{"formula": "Ga₃Al₂InN₆", "sg": "P31m", "xc": "RPBE", "energy relative to the composition-weighted average of GaAlN₂ and GaInN₂ in their P3m1 forms [meV per atom]": -19.74}